DFT results

[LDA] Bi2Ge3O9 [P63/m] (remark: doubtful: it includes the strain energy of another functional's geometry): E_f = -1.76 eV/atom